First-principles data

| formula | space group | system | theory | remark | result |
|---|---|---|---|---|---|
| Nb4VMn5 | P4/mmm | - | HSE06 | - | near-Fermi-level density of states (DOS, window half-width ≈ 0.2 eV) 0.215 states/eV per atom |
| UPS | P4/nmm | neutral S-on-P antisite, 24-atom cell, from the pure elements | SevenNet-l3i5 (machine-learned potential) | - | defect formation energy -0.36 eV |
| MnAl4 | - | (110) film, parent-cubic {210} orientation, thickness of about 9 Å, with replacement of the outermost aluminum by thallium | optPBE-vdW | - | near-Fermi-level density of states (DOS, window half-width ≈ 0.2 eV) 0.562 states/eV per atom; spin polarisation in the vicinity of the Fermi level -8.07 %; highest spin magnetic moment among all atomic sites 1.707 μB |
| Ti2V3C4 | C2/m | - | vdW-DF3-opt1 | - | calculated bandgap energy 0.00 eV |
| LuOF | R-3m | - | SevenNet-l3i5 (machine-learned potential) | - | atomic volume 12.4 A^3/atom |
| Sn4PtS3Se7 | Cm | sheet, 1-layer-thick film | rVV10 | doubtful | ionization potential (IP) 6.11 eV |
| Ni3GeSe4 | Amm2 | - | HSE12 | - | calculated bandgap energy 0.00 eV |
| (110) Ti4TaAl5 surface | P4/mmm | film thickness 5.9 Å | r2SCAN+SOC | doubtful: it includes the strain energy of another functional's geometry | surface energy per unit area 1.91 J m⁻² |